First-principles data

Within DFT-PBEsol, rhombohedral KNO₃ in R32 is found to have a calculated band gap Eg of 3.06 eV.